With r²SCAN+rVV10, we obtain for 2H-YCuO2 (at 9 GPa) (remark: doubtful) a hole mass (harmonic mean over directions) of 4.629 m_e.
With PBE+U, we obtain for Mo2WS9 (P-3m1) a density of states within about 0.4 eV of the Fermi level of 0.711 states/eV per atom.
Calculations on Ba4BiAsSb2O12 (I4/mmm) (+2% uniaxial strain along [001]) with GGA-PBEsol yield a density of states within about 0.4 eV of the Fermi level of 0.071 states/eV per atom, an energy relative to the unstrained cell of 3.002 meV/atom and a uniaxial stress, positive in tension of 3.326 GPa.
With GGA-PBE, we obtain for Hf3Nb3Si2 (R32) (remark: doubtful: it includes the strain energy of another functional's geometry) an energy of formation of -0.3 eV/atom.
Calculations on TiS (P-6m2) with r²SCAN yield a lowest optical phonon at the zone centre (negative if imaginary) of 323.5 cm⁻¹.
Calculations on Nb3WO8 (C2/m) with PET-OMat-S (machine-learned potential) yield a bulk modulus of 218 GPa.
Calculations on Ti4VCN4 (R3m) with GGA-PBE yield a lattice constant a of 2.996 Å, a lattice constant c of 36.66 Å, a density of 5.426 g/cm³, a mean distance to the nearest neighbour of 2.105 Å, a shortest distance from C to its first shell of neighbours of 2.071 Å and a longest distance from C to its first shell of neighbours of 2.120 Å.
Calculations on In2BiSbTe4 (C2/m) with GGA-PBEsol yield a mean distance from the In site to its 6 nearest neighbours of 3.190 Å.
Calculations on SnCO4 (C2) with GGA-PBE yield a volume of 14 Å³/atom.
With GGA-PBEsol, we obtain for La3ReO8 (Cmcm) an energy of formation of -2.9 eV/atom.
Calculations on TiNbMo2 (Fm-3m) with MACE-MPA-0 (machine-learned potential) yield a volume of 17 Å³/atom.
Calculations on Ti4Co5Ni (P4/mmm) (+1% biaxial strain in the (110) plane) with GGA-PBEsol yield a lattice constant a of 2.985 Å, a lattice constant c of 13.76 Å, a density of 7.380 g/cm³, a mean distance to the nearest neighbour of 2.477 Å, a shortest distance from Co to its first shell of neighbours of 2.437 Å and a longest distance from Co to its first shell of neighbours of 2.985 Å.
Calculations on SiCO4 (C2) (at 7.5 GPa) with GGA-PBEsol yield a lattice constant a of 8.220 Å, a lattice constant b of 4.822 Å, a lattice constant c of 6.678 Å, a density of 2.613 g/cm³, a mean distance to the nearest neighbour of 1.403 Å and a shortest distance from O to its first shell of neighbours of 1.208 Å.
Calculations on CuAl3 (P4/mmm) with GGA-PBEsol yield a volume of 15 Å³/atom.
Calculations on Al2AsSb (R3m) (+4.5% shear strain between [1-100] and [0001]) with GGA-PBE yield a calculated smallest direct gap of 0.521 eV.
Calculations on GaP (+2.4% biaxial strain in the (001) plane) with GW (G0W0 from PBE) yield a calculated smallest direct gap of 2.024 eV. In the lab, unstrained GaP (F-43m) shows a smallest direct gap of 2.76 eV (300 K).
With MACE-MPA-0 (machine-learned potential), we obtain for rock salt VH (Fm-3m) (remark: without LO-TO splitting) a top optical phonon of 953 cm-1.
Calculations on VW2Ge3Si3 (Cm) with SCAN yield a density of states within about 0.2 eV of the Fermi level of 0.316 states/eV per atom.
With rev-vdW-DF2, we obtain for W3N8 (Cmmm) (+1% biaxial strain in the (100) plane) a volume of 12 Å³/atom.
Calculations on RuTa4 (I4/mmm) (at 3 GPa) with GGA-PBEsol yield a density of states within about 0.2 eV of the Fermi level of 0.576 states/eV per atom.
Calculations on ZrGeO4 (I-4m2) (+4.5% biaxial strain in the (110) plane, other dimensions held) with MACE-MPA-0+D3(BJ) (machine-learned potential) yield an energy relative to the unstrained cell of 53.93 meV/atom and a mean in-plane stress, positive in tension of 13.75 GPa.
With GGA-PBE, we obtain for MoAl2 (P4/mmm) (-1.5% biaxial strain in the (001) plane) a lattice constant a of 4.495 Å, a lattice constant c of 2.783 Å, a density of 4.427 g/cm³, a mean distance to the nearest neighbour of 2.643 Å, a shortest distance from Mo to its first shell of neighbours of 2.643 Å and a longest distance from Mo to its first shell of neighbours of 2.783 Å.
Calculations on FePd2PtNi4 (P4mm) with EAM (force field) yield a bulk modulus of 174 GPa.
With WC, we obtain for tetragonal Mo2N a density of states within about 0.2 eV of the Fermi level of 0.676 states/eV per atom.